DFT results

Q: What does r2SCAN give for the N_O defect in monoclinic Rb₂IrO₂F₄ (C2/m) (substitution level 1/8) (remark: doubtful)?
A: The substitutional energy is 2.80 eV.

Task: estimate the MS-PBEl result for the (10-10) surface of MgPtSn (P-62m) (4.3 Å film).
Answer: theoretical band gap 0.00 eV

Q: What does WC give for the (100) surface plane of orthorhombic PbS₂ (Pnnm) (10.8 Å thick film) (remark: doubtful: it includes the strain energy of another functional's geometry)?
A: The surface formation energy is 0.38 J/m^2.

Task: estimate the HSE06 result for the Te_Sb defect (site 4 of 4) in rhombohedral In₃AlSb₄ (R3m) (substitution level 1/16).
Answer: theoretical maximum gap around the Fermi energy 0.502 eV and theoretical occupied-unoccupied gap 0.000 eV

Q: What does HSE06 give for monoclinic Ta₅V₄Mo (Cm)?
A: The theoretical band gap is 0.00 eV.

Task: estimate the rVV10 result for monoclinic RhGaSe₃ (P2₁/m) (remark: doubtful).
Answer: electron band mass 0.37 m_e

Task: estimate the r2SCAN result for Ag substituting for Be in BeHgS2 (I-42d) (1 in 8).
Answer: substitutional energy 3.20 eV

Q: What does WC give for Cr substituting for Li (site 1 of 2) in hexagonal LiO (P63/mmc) (1 in 36) (remark: doubtful: it includes the strain energy of another functional's geometry)?
A: The substitutional energy is 0.86 eV.

Task: estimate the r2SCAN result for rhombohedral BaSc₂Ni₉ (R3̄m) (remark: doubtful).
Answer: elastic stiffness constant C44 51.85 GPa and Poisson's ratio (Hill) 0.331

Q: What does r2SCAN give for tetragonal LiAgSO₄ (I4̄)?
A: The electron band mass is 0.62 m_e.

Q: What does PET-OMat-S (machine-learned potential) give for tetragonal ZrTaNbN (P4/nmm)?
A: The excess enthalpy over a mechanical mixture of P4/nmm ZrNb₂N and P4/nmm ZrTa₂N is -4.924 meV/atom.

Q: What does MACE-MPA-0 (machine-learned potential) give for monoclinic TiGeO₄ (C2/m)?
A: The formation enthalpy is -2.47 eV/atom.

Task: estimate the LDA result for Heusler FeCo₂Ge (Fm3̄m).
Answer: density of electronic states g(E) within roughly 0.4 eV on either side of the Fermi level 1.117 states/eV per atom, spin polarization near EF -66.38 % and largest local spin magnetic moment μ_spin 2.903 Bohr magnetons

Task: estimate the HSEsol+SOC result for the (10-11) surface of SrTa2O6 (P-31m) (10.4 Å film).
Answer: theoretical direct band gap 6.004 eV
When bulk SrTa2O6 (orthorhombic, Pnma) is measured, the band gap is 4.4 eV.

Task: estimate the PBEsol+D3 result for orthorhombic In₄PAsSb₂ (Amm2).
Answer: V/N 30.5 Å³ per atom

Task: estimate the HSE06 result for the C_N defect in monoclinic MnN₄H₈Cl₂ (C2/m) (substitution level 1/12).
Answer: theoretical maximum gap around the Fermi energy 2.672 eV, theoretical occupied-unoccupied gap 2.672 eV, net spin magnetization integrated over the cell 14 Bohr magnetons and largest local spin magnetic moment μ_spin 4.503 Bohr magnetons